First-principles data

At the MEAM (force field) level, Mn₂CoNi₁₂ (C2/m, no. 12) shows a B0 of 182 GPa.

At the r2SCAN level, a neutral Sn vacancy in a sheet of InSnSe3 (30-atom cell) shows an E_vac − EF of 6.0 eV.

At the HSE06+D3(BJ) level, Ta₂WMoSe₈ (P3m1, no. 156) shows a D(E) averaged from about 0.4 eV below to about 0.4 eV above EF of 0.303 states/eV per atom.

According to HSE06, Ga₃Al₃N₅P (Cm, no. 8) has a theoretical maximum bandgap in the neighbourhood of the Fermi energy of 0.921 eV and a theoretical occupied-unoccupied gap of 0.921 eV.

According to HSE06+D3(BJ), ZrMoS₂Te₂ (Cm, no. 8) has a theoretical energy band gap of 0.0 eV.

According to MACE-MPA-0+D3(BJ) (machine-learned potential), Na₂Li₂ZrO₄ (C2/m, no. 12) has an atomic volume of 12 A^3/atom.

At the AK13 level, RbLiTe (P4/nmm, no. 129) shows an effective mass of electrons of 0.73 m_e.

According to r2SCAN+D3(BJ)-ATM, an iodine-on-sulfur substitution (IS) (site 1 of 4) in Mo₄S₄Se₃Te (P1, no. 1) (site fraction 1/8) has an energy of substitution of 1.9 eV.

According to BEEF-vdW, Pt₄Pd₄Bi (I4/mmm, no. 139) (remark: doubtful: it includes the strain energy of another functional's geometry) has an E_f of -0.1 eV atom⁻¹.

According to PBEsol, Au₈InSn₂ (001) (C2/m, no. 12) (6.4 Å thick film) has an E_vac − EF of 4.5 eV.

At the PBEsol level, a thin film exposing the (110) face of PtAg₃Zn₄ (thickness of about 8 Å, with substitution of the outermost Ag by Cu) shows an average nearest-neighbor distance ⟨dNN⟩ of 2.576 Å, a thickness excluding van der Waals radii of 6.187 Å and a separation between a replacement atom and the closest atom in the rest of the thin film of 2.485 Å.

At the SCAN level, B3 aluminum arsenide (110) (10.0 Å thick film) shows an ionisation energy of 5.6 eV. Measurements on AlAs (F-43m) find an ionisation energy of 6 eV.

According to vdW-DF3-opt1, Na₂ZnSiSe₄ (100) (I-4, no. 82) (16.6 Å thick film) has an electron affinity (EA) of 3.8 eV.

According to PBEsol+D3, SrBiO3 (R-3) has an E_f of -2.0 eV atom⁻¹.

According to PET-MAD-S 1.6 (machine-learned potential), YWN₃ (001) (C2/c, no. 15) (5.8 Å thick film) has a surface energy of 1.5 J m⁻².

At the mBEEF level, the (001) surface of PbSeO4 (P21/c) (10.5 Å film) (remark: doubtful: it includes the strain energy of another functional's geometry) shows a surface energy of 0.3 J m⁻².